crystal  space group  case  functional  remark  result
beta-Si3N4  P63/m  Pt on Si's site, charge -3, spin 1/2, about C1 symmetry, nucleus: N with 3 Si at 1.72 to 1.77 Å, 4.77 Å from the atom with the most spin  DD-PBE0 on HSE06 geometries  -  isotropic hyperfine parameter A_iso of ¹⁴N 4.86 MHz; ¹⁴N dipolar HFCC A_dip (A∥ = A_iso + 2A_dip) 0.64 MHz; ¹⁴N nuclear quadrupole coupling constant -2.37 MHz; spin density integrated over the atom's Voronoi cell 0.013 electrons
w-AlN  -  As_N defect, charge +2, spin 1, about Cs symmetry, nucleus: N with 4 Al at 1.85 to 1.91 Å, 3.13 Å from the atom with the most spin, mean of 2 alike  PBEsol on HSE06 geometries  -  isotropic hyperfine parameter A_iso of ¹⁴N 2.95 MHz; ¹⁴N dipolar HFCC A_dip (A∥ = A_iso + 2A_dip) 2.67 MHz; ¹⁴N nuclear quadrupole coupling constant -0.43 MHz; spin density integrated over the atom's Voronoi cell 0.101 electrons
h-BN  P63/mmc  interstitial H next to interstitial H, at the measured lattice, charge +1, spin 1/2, about Cs symmetry, nucleus: N with 1 H at 1.03 Å and 3 B at 1.52 to 1.56 Å, 2.28 Å from the atom with the most spin  HSE06  this charge is never the stable one  isotropic hyperfine parameter A_iso of ¹⁴N 17.4 MHz; ¹⁴N dipolar HFCC A_dip (A∥ = A_iso + 2A_dip) 1.56 MHz; ¹⁴N nuclear quadrupole coupling constant 1.65 MHz; ηQ 0.22; spin density integrated over the atom's Voronoi cell 0.025 electrons; atomic s spin population ρs (PAW sphere) 0.006 electrons
wurtzite GaN  P63mc  F_i–H_i center, charge +1, spin 1/2, about C1 symmetry, nucleus: N with 1 H at 1.02 Å and 2 Ga at 1.89 to 1.90 Å, with the most spin  HSE06  a lower, rearranged state exists  isotropic hyperfine parameter A_iso of ¹⁴N 36.3 MHz; ¹⁴N dipolar HFCC A_dip (A∥ = A_iso + 2A_dip) 41.0 MHz; ¹⁴N nuclear quadrupole coupling constant 2.95 MHz; ηQ 0.78; spin density integrated over the atom's Voronoi cell 0.732 electrons; atomic s spin population ρs (PAW sphere) 0.023 electrons